Calculated properties

Calculations on a (110)-oriented surface of cubic AsS3 (I213, cubic) with r²SCAN+rVV10 yield a surface energy of 0.37 J m⁻². Calculations on cubic As4S6 (Fd-3m, cubic) with r²SCAN+rVV10, without spin-orbit coupling, at 300 K yield a m*_DOS,e of 2.51 mₑ and a DOS effective mass md* for holes of 5.36 mₑ. Calculations on V3Ge5As (C2) with r²SCAN yield a shear modulus μ of 104 GPa and a modulus of elasticity in tension of 249 GPa. Calculations on tetragonal Hf5Pb3Si8O32 (P-4m2, tetragonal) with r²SCAN+rVV10 yield a magnetization M of 0.00 μB per atom. Calculations on trigonal PbBAsO5 (P31, trigonal) with r²SCAN yield a high-frequency dielectric constant ε∞ (r2SCAN) of 3.70. Calculations on a (131)-oriented surface of monoclinic Ca2SrO3 (C2/m, monoclinic) with r²SCAN yield a surface energy of 0.70 J m⁻². With the study of doping limits (r²SCAN+rVV10, against HSE06's band edges), we obtain for orthorhombic Sc2SrS4 (Pnma, orthorhombic) a p-type Fermi-level pinning energy above the valence-band maximum of -0.38 eV, an n-type doping limit (E_CBM − EF) of -0.54 eV and a higher of the two doping limits, each measured into the gap from its band edge of -0.38 eV. Calculations on orthorhombic HfTe4 (Cccm, orthorhombic) with r²SCAN+rVV10 yield a calculated electronic band gap of 0.00 eV.